DFT results

Crystal & Symmetry & Functional & Remark & Result \\
\hline
CdZn2S2Te & P3m1 & SevenNet-l3i5 (machine-learned potential) & - & C44 16.37 GPa; ν_H 0.350; isotropic aggregate V_P 3.978 km/s; S-wave velocity of the polycrystalline material 1.911 km/s; θ_D^el 217.6 K \\
L12 CrCo3 & - & DFT (PBEsol) & doubtful & C44 219.1 GPa; largest local spin magnetic moment μ_spin 1.177 Bohr magnetons; ν_H 0.169 \\
CaAu2AgAl2 & P-3m1 & MACE-MPA-0 (machine-learned potential) & - & C44 26.89 GPa; ν_H 0.295; isotropic aggregate V_P 3.580 km/s; S-wave velocity of the polycrystalline material 1.930 km/s; θ_D^el 236.5 K \\
K4InBr4Cl & I4/m & PET-OMAD-S (machine-learned potential) & - & C44 4.03 GPa; highest zone-center phonon frequency of the computed cell 124.0 cm-1; mixing energy relative to K4InBr5 and K4InCl5 in the I4/m structure 4.503 meV/atom; ν_H 0.296; isotropic aggregate V_P 2.878 km/s; S-wave velocity of the polycrystalline material 1.548 km/s \\
BaAu2InSn & I-4m2 & PET-OMat-S (machine-learned potential) & - & C44 20.86 GPa; ν_H 0.356; isotropic aggregate V_P 2.807 km/s; S-wave velocity of the polycrystalline material 1.328 km/s; θ_D^el 147.8 K \\
La3Rh2Ga3 & P-62m & SevenNet-0 (machine-learned potential) & - & C44 13.00 GPa; highest zone-center phonon frequency of the computed cell 143.1 cm-1; ν_H 0.445; isotropic aggregate V_P 3.157 km/s; S-wave velocity of the polycrystalline material 0.996 km/s; θ_D^el 117.2 K \\
NaLiTeF6 & P312 & WC & doubtful: the cell is unstable against strain in DFT & C44 15.88 GPa; ν_H 0.316; isotropic aggregate V_P 3.892 km/s; S-wave velocity of the polycrystalline material 2.018 km/s; θ_D^el 280.6 K \\
Cu8Si & I4/mmm & PET-OMat-S (machine-learned potential) & - & C44 76.86 GPa; ν_H 0.346; isotropic aggregate V_P 5.012 km/s; S-wave velocity of the polycrystalline material 2.430 km/s; θ_D^el 356.5 K \\
AgCdHgBSe4 & I-4 & PET-MAD-S 1.6 (machine-learned potential) & - & C44 26.24 GPa; highest zone-center phonon frequency of the computed cell 514.4 cm-1; mixing energy relative to AgHg2BSe4 and AgCd2BSe4 in the I-4 structure -3.464 meV/atom; ν_H 0.342; isotropic aggregate V_P 3.669 km/s; S-wave velocity of the polycrystalline material 1.799 km/s \\
TaPO5 & P4/nmm & r2SCAN meta-GGA & - & C44 53.36 GPa; ν_H 0.282; isotropic aggregate V_P 6.568 km/s; S-wave velocity of the polycrystalline material 3.618 km/s; θ_D^el 526.2 K \\
Ba2SrBi2 & P-3m1 & MACE-MPA-0 (machine-learned potential) & - & C44 10.63 GPa; highest zone-center phonon frequency of the computed cell 95.00 cm-1; ν_H 0.357; isotropic aggregate V_P 2.161 km/s; S-wave velocity of the polycrystalline material 1.019 km/s; θ_D^el 95.15 K \\
Au2AgZn & P4/mmm & PET-MAD-S 1.6 (machine-learned potential) & - & C44 40.85 GPa; ν_H 0.405; isotropic aggregate V_P 3.092 km/s; S-wave velocity of the polycrystalline material 1.237 km/s; θ_D^el 163.3 K \\